First-principles data

DFT-PBE run on rhombohedral PtNiTe2 (R3m) (remark: doubtful: it includes the strain energy of another functional's geometry) finished: heat of formation = -0.22 eV/atom
DFT-PBEsol run on hexagonal Mn3Ir (P6_3/mmc) (remark: doubtful: it includes the strain energy of another functional's geometry) finished: heat of formation = -0.19 eV/atom
revPBE+D3(BJ) run on Zn4CdS3Se2 (Cm) (remark: doubtful: it includes the strain energy of another functional's geometry) finished: heat of formation = -0.76 eV/atom
PBE+D3(BJ) run on rhombohedral Hf3S5Te (R3) finished: heat of formation = -1.54 eV/atom
PBE+D3 run on monoclinic In2SeS (Pm) (remark: doubtful: it includes the strain energy of another functional's geometry) finished: heat of formation = -0.58 eV/atom
PET-OMAD-S (machine-learned potential) run on Mo3Nb2VS12, sheet finished: heat of formation = -1.03 eV/atom
PET-OMat-S (machine-learned potential) run on hexagonal PtPdGe (P-62m) finished: heat of formation = -0.49 eV/atom
DFT-PBE run on K6Cl5Br (P2/m) finished: heat of formation = -1.97 eV/atom
DFT-PBEsol run on monoclinic In5Sn (C2/m) finished: heat of formation = 0.00 eV/atom
DFT (LDA) run on CdI2-type MgI2 finished: heat of formation = -1.52 eV/atom; vs lab value: formation enthalpy -364 kJ/mol (298 K)
SCAN run on HfWO4 (Pc) (remark: doubtful: it includes the strain energy of another functional's geometry) finished: heat of formation = -2.76 eV/atom
PBE+D3(BJ) run on InGaSSe (R3m) finished: heat of formation = -0.56 eV/atom